Simulation summary

compound, space group, functional, theoretical direct gap E_g^dir [eV]
cubic Cu6GaO8, Fm-3m, HSE06, 1.48